- SnTe2 in No. 186, I_Te (site 1 of 2), 1 out of 16: MACE-MPA-0 (machine-learned potential) (remark: doubtful: it includes the strain energy of another functional's geometry) ΔE_sub -0.66 eV
- Mn4TaHf3 in No. 123, Bi_Ta, 1 out of 4: DFT-r2SCAN (remark: doubtful: two programs disagree under PBEsol) ΔE_sub 2.04 eV
- Nb3AsTe3 in P63/m, I substituting for Te, 1 in 18: PET-OMAD-S (machine-learned potential) ΔE_sub 0.26 eV
- RuLa3 in No. 62, Cu_Ru, 1 out of 8: DFT-HSE06 ΔE_sub 0.79 eV
- BiPd9Fe2 in No. 123, Cu_Pd (site 2 of 4), 1 out of 18: DFT-r2SCAN (remark: doubtful: it includes the strain energy of another functional's geometry) ΔE_sub 0.18 eV
- Sn13Co2 in No. 2, Pb_Sn (site 1 of 7), 1 out of 26: vdW-DF3-opt2 (remark: doubtful: it includes the strain energy of another functional's geometry) ΔE_sub 0.31 eV
- MgHg2ZnTe4 in P3m1, Au substituting for Zn, 1 in 4: DFT-HSE06 (remark: doubtful: it includes the strain energy of another functional's geometry) ΔE_sub 1.58 eV
- Pb6SSe2Te3 in No. 156, Br_Se (site 2 of 2), 1 out of 8: SOGGA (remark: doubtful: it includes the strain energy of another functional's geometry) ΔE_sub -0.28 eV